DFT results

HSE06, as a correction to r2SCAN+rVV10 predicts that the (010) surface of InCl in Cmcm has an ionization energy I from DFT-HSE06 of 4.29 eV and an electron affinity χ of the lowest-energy surface calculated with HSE06 of 2.90 eV.
r²SCAN gives orthorhombic lutetium arsenate in Cmcm, #63 a computed energy gap of 4.38 eV.
r2SCAN+rVV10 gives tetragonal CaLaTe2 in P4/mmm, #123 an atomic volume of 32.9 Å³/atom.
r²SCAN predicts that a (112)-oriented surface of tetragonal neodymium oxytungstate in I41/acd, #142 has a γ_surf of 0.85 J/m2.
r²SCAN predicts that monoclinic Os4ZnGa6Si in P2, #3 has a G of 107 GPa and a tensile modulus of 274 GPa.
r2SCAN+rVV10 gives orthorhombic indium borate in Cmcm, #63 a formation energy of -2.28 eV per atom.
r²SCAN gives triclinic LiScHf4Zr15O39 in P1, #1 a formation energy of -3.65 eV per atom.
r2SCAN+rVV10 predicts that rock-salt RbF in Fm-3m has a net spin moment of 0.00 μ_B/atom.
r²SCAN gives hexagonal Nb4CuC2 in P63/mmc, #194 a net spin moment of 0.00 μ_B/atom.
r²SCAN gives hexagonal TmPt in P63/mmc, #194 (remark: 4f levels left out) a computed energy gap of 0.00 eV.
r²SCAN gives the (10-11) surface of C40 VSi2 in P6222 a γ_surf of 2.14 J/m2.
r²SCAN gives He at an interstitial site in monoclinic LuV6S8 in P2/c, #13 a binding energy of a single interstitial He atom of -0.43 eV, a relaxation volume of one He interstitial of 3.9 Å^3 and a change in total magnetic moment of the cell on adding one He atom of 1.01 Bohr magnetons.